Computed values

Within DD-PBE0 on r2SCAN+rVV10 geometries, rutile-type TiO₂ with 2 In and 1 W substituted on the Ti sublattice per 8-formula-unit cell (lowest arrangement found, stress-free, space group Imm2) (remark: not checked against measurements) is found to have a computed band gap of 3.71 eV.
A complex of N at the O position and C at the O position (NO–CO) in α-Al₂O₃ (charge +2, spin 1/2, about C1 symmetry, nucleus: Al with 5 O at 1.82 to 2.01 Å and 1 N at 2.25 Å, 3.17 Å from the atom with the most spin) was studied in r2SCAN on HSE06 geometries, where its quadrupole coupling constant C_Q(²⁷Al) equals 4.14 MHz and its local spin population from Voronoi analysis equals 0.016 electrons.
The reaction Cl* + H* → HCl(g) (recombinative desorption) at neighbouring atoms of two dimers in one row (Ge-Cl and Ge-H) on otherwise hydrogen-terminated germanium (001)-2×1 surface in which the first atom shares its dimer with one arsenic atom (no H on As, 2.56 nm² cell) was studied in HSE06-D3(BJ)//r2SCAN+rVV10 (remark: r2SCAN+rVV10 missed its lab check on barriers; no saddle was found), where its forward activation energy equals 2.28 eV.
Within r2SCAN on HSE06 geometries, a complex of a C-site vacancy and P at the C position (VC–PC) in 4H-SiC (4H polytype, charge +2, spin 1/2, on the quasi-cubic site of C and the quasi-cubic site of C, about C1 symmetry, nucleus: Si with 2 C at 1.87 Å, 1 P at 2.21 Å and 1 Si at 2.63 Å, 3.23 Å from the atom with the most spin) (remark: the isotropic part lacks core polarization) is found to have a ²⁹Si isotropic hyperfine coupling constant of -173 MHz and a silicon-29 dipolar hyperfine coupling constant (A∥ − A_iso)/2 of -15.8 MHz.
Bis(ethylcyclopentadienyl)ruthenium adsorbed on a full inhibitor layer of 1,2-ethanedithiol (bound by ethanedithiol → C2H5S2* + ½ H2; 3.2 per nm²), less one molecule per cell, on bare Ru(0001) slab (1.57 nm² cell) was studied in rev-vdW-DF2//r2SCAN+rVV10 (remark: not checked against measurements), where its adsorption energy for molecular (undissociated) adsorption, negative if favourable equals -1.07 eV.
SiHCl_ads → SiCl_ads + H_ads on silicon-terminated CoSi₂(111) was studied in r2SCAN+rVV10//rev-vdW-DF2 (remark: not checked against measurements), where its energy of reaction with all species adsorbed separately equals -0.38 eV.
The reaction SiMe2(nBu)(NMe2) → SiC8H21N(H)* (in which the surface's O-H bond parts, with what it took from the surface in brackets; SiMe2(nBu)(NMe2) = butyl(dimethylamino)dimethylsilane) on a-SiO₂ with a surface OH coverage of 4.1 per nm² (1.45 nm² cell) was studied in r2SCAN+rVV10 (remark: one patch of a glass that a learned potential made; the slab has a lower form), where its N–H bond length of the newly formed bond in the product equals 1.09 Å.
Within transition-state theory on CCSD(T)//PBE0-D3(BJ), the gas-phase reaction ZnCl(StBu) → ZnCl(SH) + Me2C=CH2 (remark: not checked against measurements) is found to have a log10 of the HPL rate constant k∞ in s⁻¹ at 200 °C of -11.5, a log10 of the HPL rate constant k∞ in s⁻¹ at 300 °C of -7.0 and a log10 of the HPL rate constant k∞ in s⁻¹ at 400 °C of -3.8.
Within DLPNO-CCSD(T)/CBS//B3LYP-D4 plus ωB97M-V/SMD solvation, aqueous-phase Si–N bond breaking by H₃PO₄ in silicon nitride modeled by the Si(NH₂)₃-NHSiH₃ cluster (3 further explicit waters, etchant at 1 mol/L, associative path) (remark: this method missed its lab check) is found to have a relative Gibbs energy of the pre-reactive complex (25 °C, separated reactants as zero) of -3.4 kJ mol⁻¹, a first transition-state free energy referenced to the reactants at infinite separation (silicon–oxygen bond formation, 25 °C) of 16.0 kJ mol⁻¹, a ΔG for forming the first intermediate, an adduct, from the separate reactants at 25 °C of -31.9 kJ mol⁻¹, a Gibbs free energy change from the isolated reactants to the second transition state (involving 2 H transfers) at 25 °C of -6.9 kJ mol⁻¹, a relative Gibbs energy of the adduct INT2 (25 °C, separated reactants as zero) of -62.6 kJ mol⁻¹ and a free energy at 25 °C of the third activated complex (2 hydrogen transfers) with the separated reactants taken as zero of 0.5 kJ mol⁻¹.
Within ωB97M-V//PBE0-D3(BJ), the gas-phase reaction Ti(tBu)Cl3 → TiCl3 + tBu (remark: unsure, as CCSD(T) disagrees) is found to have a bond dissociation enthalpy, ΔH_298 of 178.4 kJ mol⁻¹, a ΔG_rxn at 298 K and 1 bar of 121 kJ mol⁻¹, a ΔG_rxn at 500 K and 1 bar of 82 kJ mol⁻¹ and a ΔG_rxn at 700 K and 1 bar of 44 kJ mol⁻¹.
the reaction Ni(iPr-amd)2(g) + 4 SiH3Cl(g) → NiSi2(s) + 2 CH3CH(CH3)NCCH2(g) + 2 SiCl2(g) + 2 CH3CN(g) + C2H2(g) + 10 H2(g) (iPr-amd: N,N'-diisopropylacetamidinate) was studied in rev-vdW-DF2 (remark: this method missed its lab check, putting depositions too far uphill), where its reaction energy (electronic) equals 9.83 eV, its reaction Gibbs energy at 200 °C with all gaseous species at partial pressures of 1 bar equals 0.14 eV, its reaction Gibbs energy at 300 °C with all gaseous species at partial pressures of 1 bar equals -1.55 eV and its reaction Gibbs energy at 400 °C with all gaseous species at partial pressures of 1 bar equals -3.26 eV.
Within PW6B95-D3(BJ)//ωB97X-D3(BJ), the gas-phase reaction Hf(CH3)2Cp2 + Si(OH)(CH3)(OSiH3)2 → Hf(OSi(CH3)(OSiH3)2)(CH3)Cp2 + CH4 (second reactant: a molecular model of a silanol beside a methyl; surface modeled: a low-k organosilicate) (remark: not checked against measurements) is found to have an activation enthalpy at 298 K relative to the separated reactants on the singlet surface of -8.0 kJ mol⁻¹.